Calculated properties

Within rev-vdW-DF2, the reaction MoOCl3* → MoOCl2* + Cl* on Mo(110) precovered with 3.6 C2H5 per nm² (1.12 nm² cell) (remark: the layer rearranges into a higher form than its reference, and a lower one may exist; further bonds break past the saddle) is found to have a Mo–Cl distance in the transition state, breaking bond of 2.91 Å, a magnitude of the imaginary vibrational wavenumber at the saddle point, slab kept rigid of 54 cm-1, a Bader charge on the adsorbate in the transition state (net) of -1.90 e and a zero-point energy correction to the forward activation energy of -0.01 eV.